DFT results

r2SCAN+rVV10 predicts that tetragonal KBa2Bi2O7 (potassium barium bismuth oxide) (#107) has a plasma frequency along b of 3.18 eV, a plasma frequency along c of 0.25 eV and a highest plasma frequency of any direction of 3.18 eV. r2SCAN+rVV10 gives orthorhombic CsPdSn intermetallic (#62) a plasma frequency along b of 4.07 eV, a plasma frequency along c of 2.87 eV and a highest plasma frequency of any direction of 4.07 eV. r2SCAN+rVV10 gives monoclinic Rb5Bi2Sb2 (rubidium bismuth antimonide) (#12) a plasma frequency along b of 1.70 eV, a plasma frequency along c of 0.64 eV and a highest plasma frequency of any direction of 1.70 eV. r2SCAN+rVV10 predicts that monoclinic Ba3 Ge2 N2 (#11) has a plasma frequency along b of 3.32 eV, a plasma frequency along c of 0.50 eV and a highest plasma frequency of any direction of 3.32 eV. r2SCAN+rVV10 predicts that RbHf2Se6 (Immm) has a plasma frequency along b of 7.64 eV, a plasma frequency along c of 0.06 eV and a highest plasma frequency of any direction of 7.64 eV. r2SCAN+rVV10 gives trigonal As1 F6 Hg3 (#162) a plasma frequency along b of 7.18 eV, a plasma frequency along c of 0.10 eV and a highest plasma frequency of any direction of 7.18 eV.